Simulation summary

Task: estimate the r²SCAN+D3(BJ) result for Ca2Ta2O7 (C2/m).
Answer: heat of formation -3.28 eV per atom

Task: estimate the r²SCAN-L result for RbAlC2O6 (R-3).
Answer: heat of formation -2.02 eV per atom

Q: What does hybrid DFT (HSE06) give for CdHg5S2Se4 (P1)?
A: The heat of formation is -0.37 eV per atom.

Task: estimate the rev-vdW-DF2 result for Cs3TlF4 (R3m) (remark: doubtful: it includes the strain energy of another functional's geometry).
Answer: heat of formation -2.57 eV per atom

Q: What does hybrid DFT (HSE06) give for Sc3Ti3Ru2Al4 (I4/mmm)?
A: The heat of formation is -0.56 eV per atom.

Q: What does RPA@r²SCAN give for Sc2C (R-3m)?
A: The heat of formation is -0.57 eV per atom.

Task: estimate the vdW-DF2 result for TiMoPt2Al4 (Pmmm).
Answer: heat of formation -0.61 eV per atom

Q: What does DFT (r2SCAN) give for RuMoCN (Amm2)?
A: The heat of formation is 0.10 eV per atom.

Task: estimate the RPA@r²SCAN result for zinc-blende MgSe.
Answer: heat of formation -1.52 eV per atom
In experiments on MgSe (phase not stated), the formation enthalpy is -65.2 kcal/mol (298 K).

Q: What does DFT-LDA give for ordered Ba0.5Sr0.5Te (R3m)?
A: The heat of formation is -1.72 eV per atom.

Q: What does PET-OMat-S (machine-learned potential) give for PtFe3 (R-3m)?
A: The heat of formation is 0.02 eV per atom.

Q: What does DFT (r2SCAN) give for LaHgHfBi3 (P21/m)?
A: The heat of formation is -0.48 eV per atom.

Task: estimate the DFT (r2SCAN) result for Ta3TiC2Sn2 (P3m1).
Answer: heat of formation -0.52 eV per atom

Q: What does DFT (PBEsol) give for K3La3S3TeSe2 (Cm)?
A: The heat of formation is -1.79 eV per atom.

Q: What does optB88-vdW give for ordered In0.5Ga0.5Sb0.5P0.5 (Cm) (remark: doubtful: it includes the strain energy of another functional's geometry)?
A: The heat of formation is -0.15 eV per atom.

Q: What does BEEF-vdW give for HfSn2PtS8 (C2/m)?
A: The heat of formation is -0.68 eV per atom.